| formula | space group | case | method | remark | surface energy [J/m²] |
|---|---|---|---|---|---|
| Cs2ZrI6 | Fm-3m | (111) surface, 6.7 Å film | WC | doubtful: it includes the strain energy of another functional's geometry | 0.04 |
| intermetallic MnCoPdNi(110) slab | Pmm2 | 6.4 Å thick film | MACE-MPA-0 (machine-learned potential) | - | 1.53 |